| formula | space group | system | method | remark | result |
|---|---|---|---|---|---|
| m-HfO₂ | - | Nb(Hf)–Y(Hf), charge -1, spin 1/2, about C1 symmetry, nucleus: O with 3 Hf at 2.10 to 2.28 Å and 1 Nb at 2.22 Å, 2.22 Å from the atom with the most spin | DD-PBE0 on HSE06 geometries | - | ¹⁷O isotropic hyperfine coupling constant 0.40 MHz; ¹⁷O anisotropic hfi parameter (A∥ − a)/2 -3.29 MHz; spin-up minus spin-down electron count in the atom's Voronoi cell 0.030 electrons |
| α-Al₂O₃ | - | Pt(Al) defect, charge -1, spin 1, about C3 symmetry, nucleus: O with 4 Al at 1.81 to 2.01 Å, 4.23 Å from the atom with the most spin, mean of 3 alike | r2SCAN on HSE06 geometries | in a test radical the isotropic part was over 25% off the all-electron value | ¹⁷O isotropic hyperfine coupling constant -2.81 MHz; ¹⁷O anisotropic hfi parameter (A∥ − a)/2 -0.50 MHz |
| zircon-type HfSiO₄ | - | B(Si)–Si(Hf), charge -2, spin 1/2, about Cs symmetry, nucleus: O with 2 Si at 1.63 to 1.80 Å and 1 Hf at 2.38 Å, 1.8 Å from the atom with the most spin | PBEsol on HSE06 geometries | - | ¹⁷O isotropic hyperfine coupling constant -109 MHz; ¹⁷O anisotropic hfi parameter (A∥ − a)/2 -6.68 MHz; ¹⁷O nuclear quadrupole coupling e²Qq/h -4.13 MHz; spin-up minus spin-down electron count in the atom's Voronoi cell 0.053 electrons |
| monoclinic ZrO2 | P21/c | Ru on Zr's site, charge +2, spin 1, about C1 symmetry, nucleus: O with 1 Ru at 2.11 Å, 3 Zr at 2.22 to 2.32 Å and 2 O at 2.38 to 2.40 Å, 2.11 Å from the atom with the most spin | HSE06 | the ground state is unsure | ¹⁷O isotropic hyperfine coupling constant 2.55 MHz; ¹⁷O anisotropic hfi parameter (A∥ − a)/2 5.40 MHz; ¹⁷O nuclear quadrupole coupling e²Qq/h -7.17 MHz; η_EFG 0.10; spin-up minus spin-down electron count in the atom's Voronoi cell -0.041 electrons; integrated s spin density inside the atomic PAW sphere -0.001 electrons |
| HfZrO4 | Pc | La on Zr's site next to N on O's site, polar orthorhombic phase, Hf and Zr in alternate (001) planes, charge +1, spin 1/2, on the O site with 2 Hf and 2 Zr at a mean 2.19 Å, about C1 symmetry, nucleus: O with 2 Hf at 2.15 to 2.36 Å and 2 Zr at 2.20 to 2.36 Å, 2.54 Å from the atom with the most spin | PBEsol on HSE06 geometries | - | ¹⁷O isotropic hyperfine coupling constant -15.1 MHz; ¹⁷O anisotropic hfi parameter (A∥ − a)/2 -8.34 MHz; ¹⁷O nuclear quadrupole coupling e²Qq/h -0.47 MHz; spin-up minus spin-down electron count in the atom's Voronoi cell 0.052 electrons |
| beta-Ga2O3 | C2/m | C on O's site next to S on O's site, charge +1, spin 1/2, on the O site with 3 Ga at a mean 1.91 Å and the O site with 3 Ga at a mean 1.91 Å, about C1 symmetry, nucleus: O with 3 Ga at 1.84 to 1.92 Å, 2.9 Å from the atom with the most spin | PBEsol on HSE06 geometries | this charge is never the stable one | ¹⁷O isotropic hyperfine coupling constant -11.2 MHz; ¹⁷O anisotropic hfi parameter (A∥ − a)/2 -5.45 MHz; ¹⁷O nuclear quadrupole coupling e²Qq/h 6.48 MHz; spin-up minus spin-down electron count in the atom's Voronoi cell 0.033 electrons |
| MgO | Fm-3m | B on Mg's site next to Ti on Mg's site, charge -1, spin 1, about Cs symmetry, nucleus: O with 1 B at 1.35 Å, 4 Mg at 2.02 to 2.26 Å and 1 Ti at 2.28 Å, 2.28 Å from the atom with the most spin | PBEsol on HSE06 geometries | - | ¹⁷O isotropic hyperfine coupling constant -16.3 MHz; ¹⁷O anisotropic hfi parameter (A∥ − a)/2 2.44 MHz; ¹⁷O nuclear quadrupole coupling e²Qq/h 0.69 MHz; spin-up minus spin-down electron count in the atom's Voronoi cell 0.075 electrons |
| alpha-quartz SiO2 | P3221 | B on Si's site next to S on O's site, charge +2, spin 1/2, about C1 symmetry, nucleus: O with 2 Si at 1.59 to 1.63 Å, 3.81 Å from the atom with the most spin | HSE06 | - | ¹⁷O isotropic hyperfine coupling constant -3.39 MHz; ¹⁷O anisotropic hfi parameter (A∥ − a)/2 -0.75 MHz; ¹⁷O nuclear quadrupole coupling e²Qq/h -5.60 MHz; η_EFG 0.22; spin-up minus spin-down electron count in the atom's Voronoi cell 0.004 electrons; net p-electron spin within the atom's projector augmented-wave sphere 0.003 electrons |
| C-type Y₂O₃ | - | Si(Y)–Vac(O), charge +2, spin 1/2, on the Y site with 6 O at a mean 2.28 Å, about C1 symmetry, nucleus: O with 4 Y at 2.20 to 2.36 Å, 6.06 Å from the atom with the most spin | DD-PBE0 on HSE06 geometries | - | ¹⁷O isotropic hyperfine coupling constant -10.4 MHz; ¹⁷O anisotropic hfi parameter (A∥ − a)/2 -1.39 MHz; ¹⁷O nuclear quadrupole coupling e²Qq/h -0.74 MHz; spin-up minus spin-down electron count in the atom's Voronoi cell 0.010 electrons |
| rutile GeO₂ | - | Cu(Ge) defect, charge 0, spin 3/2, about Cs symmetry, nucleus: O with 2 Ge at 1.84 to 1.86 Å and 1 Cu at 1.93 Å, 1.93 Å from the atom with the most spin | PBEsol on HSE06 geometries | not a gapped ground state in this method | ¹⁷O isotropic hyperfine coupling constant -20.5 MHz; ¹⁷O anisotropic hfi parameter (A∥ − a)/2 -7.72 MHz; ¹⁷O nuclear quadrupole coupling e²Qq/h 7.65 MHz; spin-up minus spin-down electron count in the atom's Voronoi cell 0.174 electrons |